| Compound | Case | Method | Remark | Nuclear quadrupole coupling constant C_Q of ¹⁷O [MHz] | Quadrupolar asymmetry parameter ηQ |
|---|---|---|---|---|---|
| amorphous oxide of In and Zn in the atomic ratio 1:1 | O atom (bonded to 3 In and 1 Zn; 3.69 Å from the defect) at interstitial H (charge -1; as a hydroxyl; nearest metals Zn at 2.4 Å, Zn at 2.6 Å, Zn at 2.7 Å, Zn at 2.7 Å and Zn at 2.9 Å) | r²SCAN | such values missed their lab check; a learned potential made the glass; it may ionize in a larger cell; metals trap two of the electrons, and in HSE06 such forms are almost never as stable as charge +1; includes a lasting rearrangement of the glass | 2.66 | 0.55 |